Compound  Space group  System  Theory  Remark  Result
Hf2V3Co  R-3m  -  HSE  without LO-TO splitting  highest zone-center phonon 333 cm⁻¹
Pd3Pt5Ag  Imm2  -  r²SCAN  -  volume 15 Å³ per atom
SrLaO4  Cm  -  HSE  without LO-TO splitting  highest zone-center phonon 1201 cm⁻¹
SiGe2  P-3m1  -  AM05  -  calculated smallest direct gap 0.671 eV
TaMo3N4  P-3m1  -  optB88-vdW  -  calculated band gap 0.0 eV
BaCo2Sb2  I4/mmm  on the lattice of BaRh2Sb2  HSE  -  magnetic moment 0.9 μB per atom
KSc2BiO6  R3  at 8 GPa  DD-r²SCANH  -  calculated band gap 3.6 eV
Sr2ScNbO6  C2/m  +3.6% shear strain between [001] and [010]  HSE  -  calculated band gap 4.6 eV
PtPdNi2Si2  P4mm  -  WC  -  formation energy -0.7 eV per atom
Mg2NBr  R-3m  -  DFT-LDA  -  lowest optical phonon at the zone centre (negative if imaginary) 81.55 cm⁻¹
BaAu2AgZn2  C2/m  -  HSE  -  volume 23 Å³ per atom
RbK4AgSb2  R-3m  -  GGA-PBEsol  -  elastic constant C13 5.10 GPa; elastic constant C33 38.79 GPa; elastic constant C44 2.26 GPa; Poisson's ratio (Hill average) 0.332
hexagonal zinc monoselenide  -  -  GGA-PBEsol  -  highest zone-centre vibration of the computed cell 213.5 cm⁻¹
MgSn3S2Se2  R3m  -  r²SCAN  -  density of states within about 0.2 eV of the Fermi level 0.024 states/eV per atom
VF2Cl2  P2/c  -  r²SCAN+D3(BJ)  -  magnetic moment 0.2 μB per atom
monoclinic hafnium molybdate  C2/c  -3% uniaxial strain along [100]  PET-OMat-S (machine-learned potential)  -  energy relative to the unstrained cell 2.692 meV/atom; uniaxial stress, positive in tension -2.123 GPa